Simulation summary

We ran r2SCAN+D3(BJ) on Au substituting for Zn in Mg2SnZnO4 (space group Pmm2) (1 in 4) and found that its ΔE_sub is 1.72 eV.
We ran HSE06 on Mg substituting for Ti in Ti3Al (space group P63/mmc) (1 in 18) (remark: doubtful: it includes the strain energy of another functional's geometry) and found that its ΔE_sub is 0.96 eV.
When Sb(Se) (site 4 of 7) in HfSn3SSe7 (space group P3m1, no. 156) (1 of 21 replaced) is calculated with PET-OMat-S+D3(BJ) (machine-learned potential), the ΔE_sub is 1.50 eV.
We ran r2SCAN on Pb(Al) in G-phase MnAl12 (1 of 24 replaced) and found that its ΔE_sub is 1.63 eV.
We ran SevenNet-l3i5 (machine-learned potential) on Mg(Zn) (6-fold site) in titanium zinc nitride (Ti3Zn3N) (space group Fd-3m, no. 227) (1 of 12 replaced) and found that its ΔE_sub is 0.76 eV.
We ran GAM on Nb(Ti) (next to 2 As and 10 Ti) in titanium arsenide (Ti3As) (space group I-4, no. 82) (1 of 24 replaced) (remark: doubtful: it includes the strain energy of another functional's geometry) and found that its ΔE_sub is 0.02 eV.
When In(Mo) (next to 3 Se and 3 Te) in Mo2Se3Te (space group P3m1, no. 156) (1 of 8 replaced) is calculated with LDA (remark: doubtful: it includes the strain energy of another functional's geometry), the ΔE_sub is 3.49 eV.
We ran r2SCAN on La(Ba) in intermetallic Ba2Mg6In (space group C2/m, no. 12) (1 of 8 replaced) and found that its ΔE_sub is 0.00 eV.
When Br(S) (next to 1 Cu and 3 Ti) in copper cobalt titanium sulfide (Cu2CoTi3S8) (space group R-3m, no. 166) (1 of 16 replaced) is calculated with r2SCAN, the ΔE_sub is 0.25 eV.
We ran r2SCAN on Pd substituting for Rh in La3Ir7Rh2 (space group C2/m) (1 in 6) and found that its ΔE_sub is -0.15 eV.
We ran r2SCAN on P(S) (site 4 of 10) in hafnium zirconium niobium sulfide (Hf2Zr2NbS10) (space group P3m1, no. 156) (1 of 30 replaced) (remark: doubtful: it includes the strain energy of another functional's geometry) and found that its ΔE_sub is 2.94 eV.
We ran vdW-DF-cx on As substituting for S (site 2 of 3) in In6TeS3Se2 (space group P3m1) (1 in 9) (remark: doubtful: it includes the strain energy of another functional's geometry) and found that its ΔE_sub is 1.57 eV.